First-principles data

[r2SCAN meta-GGA] interstitial fluorine in amorphous InGaZnO4 quenched at 3 K/ps, charge -1, as a fluoride ion, with F bonded to Zn at 2.01 Å, In at 2.10 Å, Zn at 2.44 Å (remark: a learned potential made the glass): highest local vibrational mode frequency of the defect (harmonic, frozen host) = 468 1/cm, net atomic charge of that F from Bader analysis = -0.81 e
[r2SCAN meta-GGA] substitutional fluorine impurity (F_O) in amorphous In-Ga-Zn-O of composition In:Ga:Zn = 1:4:1, charge +1, as a fluoride ion, with F bonded to Ga at 1.96 Å, In at 2.20 Å, Zn at 2.24 Å (remark: a learned potential made the glass): highest local vibrational mode frequency of the defect (harmonic, frozen host) = 395 1/cm, net atomic charge of that F from Bader analysis = -0.78 e
[r2SCAN meta-GGA] interstitial F in amorphous In-Ga-Zn oxide (In:Ga:Zn = 1:3:6), charge -1, as a fluoride ion, with F bonded to In at 2.11 Å, Zn at 2.16 Å, Zn at 2.26 Å (remark: a learned potential made the glass): highest local vibrational mode frequency of the defect (harmonic, frozen host) = 418 1/cm, net atomic charge of that F from Bader analysis = -0.81 e
[r2SCAN meta-GGA] substitutional chlorine impurity (Cl_O) in amorphous In-Ga-Zn-O of composition In:Ga:Zn = 4:1:1, charge +1, as a chloride ion, with Cl bonded to Zn at 2.48 Å, Ga at 2.54 Å, In at 2.73 Å, In at 2.79 Å (remark: a learned potential made the glass): highest local vibrational mode frequency of the defect (harmonic, frozen host) = 260 1/cm, net atomic charge of that Cl from Bader analysis = -0.69 e
[r2SCAN meta-GGA] substitutional Cl on the O site in amorphous In-Ga-O (In:Ga = 1:1), charge -1, as a chloride ion, with two electrons trapped near it, with Cl bonded to In at 2.72 Å, In at 2.94 Å, In at 3.00 Å (remark: a learned potential made the glass; the ion has left its site, so it's more like an interstitial near a neutral vacancy): highest local vibrational mode frequency of the defect (harmonic, frozen host) = 232 1/cm, net atomic charge of that Cl from Bader analysis = -0.71 e
[r2SCAN meta-GGA] substitutional F on the O site in amorphous In-Zn-O (In:Zn = 5:1), charge +1, as a fluoride ion, with F bonded to In at 2.22 Å, In at 2.23 Å, In at 2.41 Å (remark: a learned potential made the glass): highest local vibrational mode frequency of the defect (harmonic, frozen host) = 326 1/cm, net atomic charge of that F from Bader analysis = -0.81 e
[r2SCAN meta-GGA] O_i in a-In-Ga-Zn-O (In:Ga:Zn = 3:1:1), charge -2, as an oxide ion, with O bonded to Ga at 1.95 Å, Ga at 1.96 Å, In at 2.07 Å, In at 2.11 Å (remark: a learned potential made the glass): highest local vibrational mode frequency of the defect (harmonic, frozen host) = 637 1/cm, net atomic charge of that O from Bader analysis = -1.29 e
[r2SCAN meta-GGA] substitutional F on the O site in amorphous Ga-Zn-O (Ga:Zn = 5:1), charge -1, as a fluoride ion, with two electrons trapped near it, with F bonded to Ga at 1.99 Å, Zn at 2.21 Å (remark: a learned potential made the glass; the ion has left its site, so it's more like an interstitial near a neutral vacancy): highest local vibrational mode frequency of the defect (harmonic, frozen host) = 349 1/cm, net atomic charge of that F from Bader analysis = -0.82 e
[r2SCAN meta-GGA] one added water molecule (whole or as two hydroxyls) in amorphous In-Zn oxide (In:Zn = 1:2), charge 0, as two hydroxyls, with O bonded to Zn at 1.96 Å, Zn at 1.99 Å, In at 2.21 Å, and O bonded to Zn at 1.95 Å, Zn at 2.11 Å (remark: a learned potential made the glass): highest local vibrational mode frequency of the defect (harmonic, frozen host) = 3601 1/cm, mean q_Bader of that O = -1.29 e
[r2SCAN meta-GGA] interstitial O in amorphous In-Ga-Zn oxide (In:Ga:Zn = 3:2:1), charge -2, as an oxide ion, with O bonded to Ga at 1.80 Å, In at 2.05 Å (remark: a learned potential made the glass): highest local vibrational mode frequency of the defect (harmonic, frozen host) = 660 1/cm, net atomic charge of that O from Bader analysis = -1.29 e
[r2SCAN meta-GGA] interstitial O in amorphous In-Ga-O with an In/Ga atomic ratio of 1/5, charge -2, as an oxide ion, with O bonded to Ga at 1.84 Å, In at 2.06 Å, In at 2.08 Å (remark: a learned potential made the glass): highest local vibrational mode frequency of the defect (harmonic, frozen host) = 699 1/cm, net atomic charge of that O from Bader analysis = -1.28 e
[r2SCAN meta-GGA] substitutional F on the O site in amorphous In-Ga-O (In:Ga = 1:2), charge +1, as a fluoride ion, with F bonded to Ga at 1.83 Å (remark: a learned potential made the glass): highest local vibrational mode frequency of the defect (harmonic, frozen host) = 477 1/cm, net atomic charge of that F from Bader analysis = -0.78 e
[r2SCAN meta-GGA] Cl_i in a-In-Ga-Zn-O (In:Ga:Zn = 2:3:1), charge -1, as a chloride ion, with Cl bonded to Zn at 2.39 Å, In at 2.92 Å (remark: a learned potential made the glass): highest local vibrational mode frequency of the defect (harmonic, frozen host) = 217 1/cm, net atomic charge of that Cl from Bader analysis = -0.69 e
[r2SCAN meta-GGA] O_i in a-In-Ga-Zn-O (In:Ga:Zn = 5:1:6), charge -2, as an oxide ion, with O bonded to Zn at 2.00 Å, Zn at 2.02 Å, In at 2.08 Å (remark: a learned potential made the glass): highest local vibrational mode frequency of the defect (harmonic, frozen host) = 507 1/cm, net atomic charge of that O from Bader analysis = -1.27 e
[r2SCAN meta-GGA] N_O in a-Ga2O3, charge -1, as a nitride ion, with N bonded to Ga at 1.84 Å, Ga at 1.86 Å, Ga at 1.88 Å, Ga at 2.23 Å (remark: a learned potential made the glass): highest local vibrational mode frequency of the defect (harmonic, frozen host) = 785 1/cm, net atomic charge of that N from Bader analysis = -1.62 e
[r2SCAN meta-GGA] substitutional Cl on the O site in amorphous Ga-Zn-O (Ga:Zn = 1:1), charge -1, as a chloride ion, with two electrons trapped near it, with Cl bonded to Ga at 2.29 Å, Zn at 2.38 Å, Ga at 2.69 Å (remark: a learned potential made the glass): highest local vibrational mode frequency of the defect (harmonic, frozen host) = 288 1/cm, net atomic charge of that Cl from Bader analysis = -0.63 e
[r2SCAN meta-GGA] substitutional N on the O site in amorphous Ga-Zn-O (Ga:Zn = 2:1), charge -1, as a nitride ion, with N bonded to Ga at 1.84 Å, Ga at 1.86 Å, Ga at 1.87 Å (remark: a learned potential made the glass): highest local vibrational mode frequency of the defect (harmonic, frozen host) = 768 1/cm, net atomic charge of that N from Bader analysis = -1.61 e
[r2SCAN meta-GGA] interstitial F in amorphous In-Zn oxide (In:Zn = 2:1), charge -1, as a fluoride ion, with F bonded to Zn at 2.01 Å, Zn at 2.08 Å, Zn at 2.29 Å (remark: a learned potential made the glass): highest local vibrational mode frequency of the defect (harmonic, frozen host) = 332 1/cm, net atomic charge of that F from Bader analysis = -0.80 e
[r2SCAN meta-GGA] O_i in a-In-Ga-Zn-O (In:Ga:Zn = 1:1:4), charge -2, as an oxide ion, with O bonded to Zn at 1.87 Å, Zn at 1.95 Å, In at 2.10 Å (remark: a learned potential made the glass): highest local vibrational mode frequency of the defect (harmonic, frozen host) = 596 1/cm, net atomic charge of that O from Bader analysis = -1.29 e
[r2SCAN meta-GGA] substitutional F on the O site in amorphous In-Ga-O (In:Ga = 2:1), charge +1, as a fluoride ion, with F bonded to In at 2.21 Å, In at 2.23 Å, In at 2.28 Å (remark: a learned potential made the glass): highest local vibrational mode frequency of the defect (harmonic, frozen host) = 358 1/cm, net atomic charge of that F from Bader analysis = -0.80 e
[r2SCAN meta-GGA] substitutional nitrogen impurity (N_O) in amorphous In-Ga-Zn-O of composition In:Ga:Zn = 3:1:2, charge -1, as a nitride ion, with N bonded to In at 2.06 Å, In at 2.13 Å, In at 2.15 Å, In at 2.24 Å (remark: a learned potential made the glass): highest local vibrational mode frequency of the defect (harmonic, frozen host) = 672 1/cm, net atomic charge of that N from Bader analysis = -1.49 e
[r2SCAN meta-GGA] one added water molecule (whole or as two hydroxyls) in amorphous In-Zn oxide (In:Zn = 1:5), charge 0, as two hydroxyls, with O bonded to Zn at 2.05 Å, Zn at 2.06 Å, Zn at 2.21 Å, and O bonded to Zn at 1.95 Å, Zn at 2.01 Å, Zn at 2.05 Å (remark: a learned potential made the glass): highest local vibrational mode frequency of the defect (harmonic, frozen host) = 3678 1/cm, mean q_Bader of that O = -1.28 e
[r2SCAN meta-GGA] substitutional chlorine impurity (Cl_O) in amorphous In-Ga-Zn-O of composition In:Ga:Zn = 2:1:2, charge -1, as a chloride ion, with two electrons trapped near it, with Cl bonded to Zn at 2.28 Å, In at 2.56 Å, In at 2.63 Å (remark: a learned potential made the glass; in a larger cell the conduction band may take its electrons): highest local vibrational mode frequency of the defect (harmonic, frozen host) = 298 1/cm, net atomic charge of that Cl from Bader analysis = -0.66 e
[r2SCAN meta-GGA] O_i in a-In-Ga-Zn-O (In:Ga:Zn = 1:3:2), charge -2, as an oxide ion, with O bonded to Ga at 1.86 Å, Ga at 2.02 Å, In at 2.16 Å (remark: a learned potential made the glass): highest local vibrational mode frequency of the defect (harmonic, frozen host) = 631 1/cm, net atomic charge of that O from Bader analysis = -1.34 e